Computed values

- CdZnSe2 [Pnma], (100) surface, ending in CdSe over Zn: r2SCAN+rVV10 outer atoms move out from slab middle (Cd) -0.90 Å, outer atoms move out from slab middle (Se) 0.26 Å
- Nb3GaC [Cmcm, #63], (001)-oriented surface, Nb-terminated, with C beneath: r²SCAN work function 3.85 eV